Simulation summary

Within HISS, the (101) surface of ScZrTe (space group P4/nmm) (10.9 Å film) is found to have a work function of 3.23 eV. A (110) film of Fe4IrAl5 (about 8 Å thick, with Ga for the outermost Al) was studied in DFT-PBEsol, where its work function equals 4.75 eV. The (100) surface of MnNi3 (space group I4/mmm) (5.3 Å film) was studied in DFT-HSE06 (remark: doubtful), where its work function equals 4.21 eV. trigonal InZn₂Sb₂(112̄0) (space group P3̄m1, no. 164) (thickness t = 8.6 Å) was studied in DFT-PBEsol, where its work function equals 4.65 eV. A slab cut parallel to the (100) plane of MoV₂Nb₈ (slab thickness of about 8 Å, surface indexed in the ordered cell) was studied in BLYP, where its work function equals 3.66 eV. tetragonal Nb₈Ta(100) (space group I4/mmm, no. 139) (thickness t = 4.9 Å) was studied in DFT-PBEsol, where its work function equals 3.71 eV. orthorhombic WGe₂(100) (space group Pnma, no. 62) (thickness t = 6.4 Å) was studied in DFT-PBEsol, where its work function equals 4.90 eV. The (010) surface of CaIr2B2 (space group Fddd) (4.6 Å film) was studied in DFT-PBEsol, where its work function equals 4.38 eV.